{"compound": "(2×1)-reconstructed Ge(100) carrying one H on every dimer atom and 1.6 adsorbed HF/nm²", "system": "A = 1.28 nm² per surface cell", "method": "r²SCAN+rVV10", "remark": "a rebuilt layer, which a real surface needn't reach; from a provisional projection", "mean ICOHP of the intact back bonds to Ge before the modification (surface Ge bonded to 1 H of the added atoms) [eV]": -5.22, "mean ICOHP of the intact back bonds to Ge after the modification (surface Ge bonded to 1 H of the added atoms) [eV]": -5.28}